initially bare monoclinic HfO2(-111), then modified (O replaced by S: 0.8 per nm²), recoil ejection of S from the surface, kick along the outward normal to the S atom, which has 3 S-Hf bonds to the surface and is outermost, 1.31 nm² cell at 0 K, one trajectory after a recoil of 8.819 eV / r2SCAN molecular dynamics / ΔE_pot(t = 7.54 fs): 1.03 eV / ΔE_pot(t = 15.91 fs): 3.08 eV / ΔE_pot(t = 24.18 fs): 4.77 eV / ΔE_pot(t = 36.7 fs): 6.38 eV / ΔE_pot(t = 52.91 fs): 7.18 eV / ΔE_pot(t = 70.91 fs): 7.47 eV
initially clean Si(100)-p(2×2) buckled-dimer surface with F at a coverage of 13.5 × 10¹⁴ cm⁻², one impact of a neutral 15 eV Ar atom, incident along the normal, aimed at a point 0.1 Å from the highest atom, which is F, on a line that passes 0.10 Å from F 1.0 Å above the top and 1.01 Å from Si 0.2 Å below the top, slab at 0 K, depths below the host's highest atom, negative above it / r2SCAN molecular dynamics (remark: the total energy wasn't well conserved; one trajectory, not a mean) / ΔE_pot(t = 96.7 fs): 8.99 eV / ΔE_pot(t = 138 fs): 9.96 eV / ΔE_pot(t = 180 fs): 9.13 eV / ΔE_pot(t = 222 fs): 8.94 eV / ΔE_pot(t = 294 fs): 7.34 eV / ΔE_pot(t = 330 fs): 7.02 eV